Simulation summary

formula & space group & theory & d(log moment)/d(log volume) & bulk modulus under hydrostatic loading [GPa] \\
\hline
pyrochlore Bi2Ru2O7 & - & r2SCAN & 1.45 & 189 \\
La2FeCoGe2C & Cm & r2SCAN & 1.77 & 81.2 \\
Sc3Mn2Co7 & R-3m & r2SCAN & 0.77 & 138 \\
TiFe4Pd & F-43m & r2SCAN & 0.82 & 157 \\
CoRhPt & I4mm & r2SCAN & 0.49 & 236 \\
RhPd2Pt & P63/mmc & r2SCAN & 3.83 & 209 \\
Fe3Pd2Pt & Cmmm & r2SCAN & 0.34 & 191 \\
Ni2MnFe3(PO4)6 & R3 & r2SCAN+U & 0.54 & 135 \\